Calculations on Al4Ni3Ru (No. 123) with HSE06 hybrid DFT (remark: without LO-TO splitting) yield a top optical phonon of 428 cm-1. With MACE-MPA-0 (machine-learned potential), we obtain for Ni2Ti3Cu3Al2 (Pm) (remark: without LO-TO splitting) a top optical phonon of 348 cm-1. Calculations on Ca4Ir2TiPtN4 (Fmmm) with PET-OMat-S (machine-learned potential) (remark: without LO-TO splitting) yield a top optical phonon of 939 cm-1. Calculations on W5Ta2 (No. 12) with SevenNet-0 (machine-learned potential) (remark: without LO-TO splitting) yield a top optical phonon of 165 cm-1. With r2SCAN+D3(BJ), we obtain for C22H18Cl2N2Pd (P-1) (at 2 GPa) (remark: without LO-TO splitting) a top optical phonon of 3224 cm-1. Calculations on PtHf3 (No. 223) with DFT (PBEsol) (remark: without LO-TO splitting) yield a top optical phonon of 207 cm-1. Calculations on NiIr3 (No. 123) with PET-OMat-S (machine-learned potential) (remark: without LO-TO splitting) yield a top optical phonon of 243 cm-1. With MACE-MPA-0 (machine-learned potential), we obtain for CuLaGe (No. 187) (+0.75% biaxial strain in the (0001) plane) (remark: without LO-TO splitting) a top optical phonon of 174 cm-1.